Computed values

[PBEsol] As substituting for Si at the Σ19 (331)[1-10] symmetric tilt grain boundary in diamond-cubic Si, charge +1, one solute atom per 0.97 nm² (remark: not checked against measurements; no finite-size charge correction): segregation energy at the preferred site with respect to the substitutional position in bulk Si (negative = exothermic) = -0.14 eV